BiLaTe (Pnma, orthorhombic), (100)-oriented surface, t_film = 12.0 Å by PBEsol -> electron work function 4.3 eV